Simulation summary

We ran r2SCAN with HSE06 band edges on the O-terminated diamond(001)/Pt<sub>3</sub>In interface (remark: this method failed its lab check) and found that its Schottky barrier height for electrons is 1.59 eV and its Schottky barrier height for holes is 3.71 eV.
When Fm-3m AgCl(100) on I41/amd TiO2(112) is calculated with r2SCAN+rVV10, the W<sub>sep</sub> is 0.55 J/m2, the shortest distance across the interface is 2.42 angstrom and the interfacial dipole is -0.14 eV.
We ran DFT (r2SCAN) on largely disordered PdZr on amorphous HfO2 (remark: a learned potential made the glass; this method failed its lab check) and found that its eWF is 3.618 eV.
When P in place of Si at the interface of ScSi(010) on Si(001) (1.69×10¹⁴ per cm²) is calculated with DFT (r2SCAN) (remark: a lone dopant may differ; an idealized interface; this method failed its lab check), the partition energy in ScSi relative to Si is -1.19 eV.
We ran r2SCAN+rVV10 on the PtTe–monolayer MoS<sub>2</sub> interface and found that its unrelaxed W<sub>sep</sub> is 0.340 J/m2, its vertical distance between the monolayer and the surface is 3.354 angstrom, its contact work function is 4.783 eV and its ΔE<sub>vac</sub> on adding the sheet is 0.196 eV.
We ran r2SCAN+rVV10 with HSE06 band edges on Ta<sub>3</sub>N<sub>5</sub>(023)/Bi<sub>2</sub>O<sub>2</sub>Se(101) and found that its valence band offset of Ta<sub>3</sub>N<sub>5</sub> with respect to Bi<sub>2</sub>O<sub>2</sub>Se is -0.28 eV.
When amorphous SiO2 on GaAs is calculated with DFT (r2SCAN) (remark: a learned potential made the glass; this method failed its lab check), the insulator density is 2.308 g/cc and the ε<sub>inf</sub> (insulator) is 2.179.
When a bilayer with CdPSe<sub>3</sub> on top of arsenene is calculated with r2SCAN+rVV10, the E<sub>b</sub> is 12.39 meV/Å^2, the vertical distance between the layers is 3.606 angstrom and the interfacial dipole is -0.063 eV.
When the W(111)–monolayer BiOI interface is calculated with r2SCAN+rVV10 (remark: the sheet didn't stay whole), the unrelaxed W<sub>sep</sub> is 0.903 J/m2, the vertical distance between the monolayer and the surface is 2.544 angstrom, the contact work function is 4.292 eV and the ΔE<sub>vac</sub> on adding the sheet is -0.147 eV.
When Au(111) on BP(110) (zinc blende structure) is calculated with r2SCAN+rVV10 with HSE06 band edges, the Schottky barrier height for electrons is 1.24 eV.
When the SiO<sub>2</sub>(0001) (quartz type)–Sn(100) interface is calculated with r2SCAN+rVV10 (remark: this method failed a lab check: a work of adhesion's change between two substrates), the W<sub>sep</sub> is 0.26 J/m2, the work of adhesion (limited to the metal's work of cohesion) is 0.26 J/m2 and the θ<sub>c</sub> is 124 degrees. In experiments on Sn on SiO2, the work of adhesion is 0.198 J/m² (1423 K, liquid metal, in high vacuum, sessile drop).
We ran r2SCAN+rVV10 on Sc<sub>2</sub>O<sub>3</sub>(110) deposited on Ag<sub>2</sub>O(110) and found that its W<sub>sep</sub> is 1.43 J/m2, its shortest distance across the interface is 2.05 angstrom and its interfacial dipole is -0.58 eV.